Calculated properties

| Formula | Space group | Theory | Result |
|---|---|---|---|
| SrOsB | P4/nmm | DFT (r2SCAN) | formation energy -0.25 eV per atom |
| GdZrTaB6 | P63/mmc | DFT (r2SCAN) | computed bandgap 0.00 eV |
| NaAsTe2 | Cc | hybrid DFT (HSE06) | computed minimum direct energy gap 1.51 eV |
| HgCdS2 | R3m | r²SCAN+rVV10 | computed bandgap 0.49 eV |